Calculated properties

Calculations on La4Ti2N4Te3S [Amm2] with DFT-PBEsol yield a ΔE_mix vs. I4/mmm La2TiN2S2 and I4/mmm La2TiN2Te2 of 17.38 meV/atom.